Crystal, Space group, Case, Method, Remark, Result
tetragonal MgZnSi2As4, I-4, -, HSE12s, -, computed direct band gap 1.785 eV
SrZn2As2, P-3m1, -, r2SCAN+D3(BJ), -, computed direct band gap 0.714 eV
orthorhombic Mg2CdZnTeSe3, Pmm2, -, DFT (r2SCAN), -, mass density 4.444 g/cm3; average nearest-neighbor distance 2.552 Å; a-axis length 4.286 Å; length of lattice vector b 8.522 Å; lattice constant c 6.045 Å; mean nearest-neighbour (NN) distance of tellurium for a coordination number of 4 2.703 Å
Ti3TaC2, R-3m, -, N12, -, mean atomic volume 13 Å³ per atom
monoclinic Sc4S7O, Cm, -, DFT (PBEsol), -, "one-third of the trace of the high-frequency dielectric tensor 9.137; n_avg (long-wavelength limit, mean over directions) 3.023"
orthorhombic KTaO3, Cmmm, -, DFT (PBEsol), -, energy difference ΔE with respect to the Pm-3m phase 40.15 meV atom⁻¹
rhombohedral MgSe, R3m, -1.6% [1-100] uniaxial strain, DFT (PBEsol), -, mean atomic volume 26 Å³ per atom
TiIrCoGe, I-4m2, -, DFT (PBEsol), -, mean atomic volume 13 Å³ per atom
orthorhombic LiInSSe, I212121, -, DFT (r2SCAN), -, average electron effective mass 0.28 m_e
Sn5Ge2Si3, R3m, at 2 GPa, PET-MAD-S 1.6 (machine-learned potential), -, softest optical mode frequency at q = 0 (negative if unstable) 27.63 cm-1
trigonal NbW5, P-3m1, -, DFT (r2SCAN), -, resistivity ρ at 300 K 4 μΩ·cm
tetragonal BeAg2PbS4, I-4, -, TASK, doubtful, mh* (harmonic average over directions) 0.857 m_e
orthorhombic Ti4N3, Cmmm, -, HSEsol, -, D(E) averaged from about 0.2 eV below to about 0.2 eV above EF 0.388 states/eV per atom
rhombohedral NaBa2TlI6, R3, -, DFT (PBEsol), -, "C33 14.22 GPa; C44 4.18 GPa; Voigt-Reuss-Hill Poisson ratio ν_VRH 0.399; speed of sound (longitudinal, polycrystalline) 1.980 km s⁻¹; transverse elastic wave velocity in the polycrystal 0.813 km s⁻¹; Debye temperature from elastic constants 76.04 K"
orthorhombic TiSiTaC3, Imm2, -, DFT (r2SCAN), -, formation energy -0.3 eV/atom
cubic Pb6SiO8, F-43m, -, DFT (r2SCAN), -, mh* (harmonic average over directions) 2.200 m_e; optical transition energy (median) 5.845 eV